Calculated properties

formula	space group	case	functional	remark	result
3R-CuRhO2	-	-1.5% biaxial strain parallel to (0001)	SevenNet-0 (machine-learned potential)	without LO-TO splitting	highest zone-center phonon 584 cm⁻¹
In3P2Sb	P3m1	+2% biaxial strain in the (0001) plane, other dimensions held	DFT (PBEsol)	-	calculated band gap 0.00 eV